DFT results

[LDA] MgCd2Cl6 (magnesium cadmium chloride) (P-31m) (remark: doubtful: it includes the strain energy of another functional's geometry): enthalpy of mixing ΔH_mix from the P-3m1 end members MgCl2 and CdCl2 = 5.975 meV per atom